Compound; Space group; System; Method; Remark; Result
CdI₆Mg₂; #12; -; r2SCAN+D3(BJ); -; electron effective mass m* 0.77 m₀
FO₂Pd; #20; using the NiO₂F cell parameters; PBEsol+DMFT; -; "largest paramagnetic-state d-shell local moment at long times 0.535 μ_B; highest instantaneous on-site magnetic moment of the d electrons 1.230 μ_B; quasiparticle mass renormalization 2.532"
C₄Cl₃CoO₄Si; #146; pressurized to 4.5 GPa; rVV10; -; volume 15.4 Å^3/atom
NiAs-type AlAs; -; +1% strain applied along the [0001] axis; r2SCAN; -; avg. transverse strain ε_T -0.308 %
Ge₂In₂S₇; #227; -; SevenNet-0 (machine-learned potential); -; volume 20.8 Å^3/atom
Fe2NiAl3; P4/mmm; -; PBEsol; -; "density of electronic states g(E) within roughly 0.2 eV on either side of the Fermi level 0.788 states/eV per atom; spin polarisation in the vicinity of the Fermi level -54.57 %; largest atomic spin magnetic moment 0.465 μ_B"
TiBrI2; Ama2; +3% uniaxial strain along [010]; PBEsol+SOC; doubtful: the k-mesh, or the interpolation on it, may be too coarse; net spin moment 0.12 μB per atom
InRu₂Y₃; #123; +2% strain applied along the [100] axis; HSEsol; -; volume 21.3 Å^3/atom
Sc5Fe4Cu; P4/mmm; -; PET-OMat-S (machine-learned potential); -; E_form -0.09 eV atom⁻¹
Ge₅SrTe₆; #12; -; r2SCANh; -; computed minimum direct band gap 1.230 eV
Fe₂HfO₉Sr₃; #123; -; TM; -; "density of electronic states g(E) within roughly 0.4 eV on either side of the Fermi level 0.221 states/eV per atom; spin polarisation in the vicinity of the Fermi level -30.72 %; largest atomic spin magnetic moment 2.971 μ_B"
CsCl-type BrCs; -; -2.4% biaxial strain parallel to (110), zero out-of-plane strain; r2SCAN; -; electron effective mass m* 0.44 m₀
RbSe₄TaTl₂; #121; -; r2SCAN; -; Debye temperature from elastic constants 100.8 K
Pb₅S₂SeTe₂; #166; -; HSE06; -; computed minimum direct band gap 0.983 eV
In3P2Sb; P31m; -; PET-OMAD-S (machine-learned potential); -; bulk modulus K 54 GPa
MgS₄Ta₂; #44; pressurized to 4 GPa; PBEsol; -; bulk modulus K 116 GPa
Co₄Cr₃Fe; #10; -; PBEsol; -; E_form -0.02 eV atom⁻¹
Ir₃RuS₈; #148; -; r2SCAN; -; density of electronic states g(E) within roughly 0.4 eV on either side of the Fermi level 0.604 states/eV per atom
C₂InSc₄Sn; #187; using the Ti₄InSnC₂ cell parameters; PET-OMAD-S (machine-learned potential); -; "elastic stiffness constant C44 103.0 GPa; Voigt-Reuss-Hill Poisson ratio ν_VRH 0.304; isotropic aggregate V_P 6.962 km s⁻¹; transverse wave speed c_T in a polycrystalline solid 3.694 km s⁻¹; Debye temperature from elastic constants 502.9 K"
AlGa₇Se₆Te₂; #156; -2% strain applied along the [1-100] axis; PET-MAD-S 1.6+D3(BJ) (machine-learned potential); -; volume 25.5 Å^3/atom
GaAlNBi; P3m1; on the lattice of GaAlNSb; r2SCAN; -; "average nearest-neighbor distance ⟨d_NN⟩ 2.117 Å; mean bond length between the Bi site and its 4 nearest neighbours 2.666 Å"
AlAuPtSc; #216; -; HLE17; -; "density of electronic states g(E) within roughly 0.2 eV on either side of the Fermi level 0.532 states/eV per atom; average Fermi velocity 6.419 10⁵ m/s"
Pb₂Ru; #123; -; HSE06; -; "density of electronic states g(E) within roughly 0.2 eV on either side of the Fermi level 0.359 states/eV per atom; average Fermi velocity 6.320 10⁵ m/s"
NaRhS₂; #160; -; r2SCAN+rVV10; doubtful: it includes the strain energy of another functional's geometry; E_form -0.97 eV atom⁻¹